First-principles data

- LiYCu4 [F-43m], -0.75% uniaxial strain along [110]: DFT-LDA calculated band gap 0.00 eV
- HgInGaTe4 [I-4], biaxial ε∥ = +2.25%, (001) plane: DFT (r2SCAN) (remark: without LO-TO splitting) highest zone-center phonon frequency 204 cm⁻¹
- CdAgPO4 [Cmcm], under biaxial strain of -1.5% in the (001) plane, other dimensions fixed: DFT (PBE) (remark: doubtful) hole mass (harmonic mean over directions) 1.536 m_e
- Au3InSb [P2/m]: vdW-DF-cx calculated band gap 0.00 eV